Computed values

| crystal | case | method | remark | isotropic ¹²⁵Te hyperfine coupling a [MHz] | anisotropic ¹²⁵Te hyperfine constant b (A∥ = a + 2b) [MHz] |
|---|---|---|---|---|---|
| cubic gallium(III) arsenide | Te–O complex (Te_{As}–O_{As}), charge +1, spin 1/2, about C1 symmetry, nucleus: Te with 4 Ga at 2.67 to 2.74 Å, part of the defect, 4.58 Å from the atom with the most spin | HSE06 hybrid DFT | this charge is never the stable one; the isotropic part lacks core polarization; in a test radical the isotropic part was over 25% off the all-electron value | -3.39 | -8.60 |